Computed values

Compound	Symmetry	Case	Theory	Remark	Result
Mo4 W5	I4/mmm	uniaxial strain ∥ [110]: +3%	DFT (r2SCAN)	-	volume per atom 16 A^3/atom
Ag2 Ir1 Ni1	I4/mmm	-	PET-OMat-S (machine-learned potential)	-	G_H 25.37 GPa; aggregate Young's modulus Y (VRH) 72.14 GPa; stiffness matrix element C11 176.2 GPa; stiffness matrix element C12 173.9 GPa; stiffness matrix element C13 124.4 GPa; stiffness matrix element C33 187.6 GPa
LaMnNP	P4/nmm	-1.5% biaxial strain in the (001) plane	PBEsol+DMFT	-	largest screened d-shell local moment in the paramagnetic phase 1.213 μ_B; maximum equal-time d-shell moment 2.179 μ_B; quasiparticle mass enhancement factor m*/m_b 2.766
O8 Pb2 Zr3	C2/m	biaxial ε_∥ = +1.5%, (010) plane	DFT-PBEsol	-	theoretical E_g 3.1 eV
C8H6N2O2S4	P-1	pressurized to 6 GPa	rSCAN	-	theoretical direct band gap 0.838 eV
Cu2 Ge1 Sb2 Sr1	P-3m1	-	DFT (r2SCAN)	-	ρ 6.474 g/cm³; mean nearest-neighbour distance 2.820 Å; a-axis length 4.526 Å; c-axis lattice parameter 7.675 Å; average of the 12 shortest interatomic distances from the Ge site 3.004 Å
MnRh2Pb4	P4/mmm	-	hybrid DFT (HSE06)	not the ground state	average DOS within approximately ±0.4 eV of the Fermi level 0.491 states/eV per atom; maximum phonon frequency at Γ (simulation cell) 156.3 cm^-1; maximum local spin moment 4.518 μ_B
V3IrGaTe8	R3m	-	vdW-DF-C09	-	average DOS within approximately ±0.4 eV of the Fermi level 0.531 states/eV per atom; degree of spin polarisation around E_F -23.55 %; maximum local spin moment 0.559 μ_B
sodium yttrium oxide	P63/mmc	pressurized to 10 GPa	r2SCANh	-	theoretical E_g 5.7 eV
F1 I1 Te1 Zr1	P1	-	DD-r2SCANH	-	theoretical E_g 1.7 eV
zirconium disilicide	P6222	-	WC	-	average DOS within approximately ±0.2 eV of the Fermi level 0.460 states/eV per atom
Au1 Ba1 Ga1 Zn2	I4mm	-	hybrid DFT (HSE06)	-	theoretical E_g 0.0 eV
C3 Ge3 Si4	Cm	-	DFT-PBEsol	-	volume per atom 14 A^3/atom
Cd5 Se3 Te4 Zn2	R3m	-	DFT (r2SCAN)	-	volume per atom 31 A^3/atom
InAu2SnBi	C2/m	-	DFT (r2SCAN)	-	theoretical E_g 0.0 eV
CHI3	P63	pressurized to 3 GPa	r2SCAN+D3(BJ)	-	conduction-band effective mass 1.50 mₑ